We ran r2SCAN+rVV10 on the (201) surface plane of Ca2ZrS4 (Cmmm) and found that its ionization potential is 5.60 eV.

We ran DFT-r2SCAN on the (110) surface plane of Al2S3 (I-42d) and found that its ionization potential is 6.90 eV.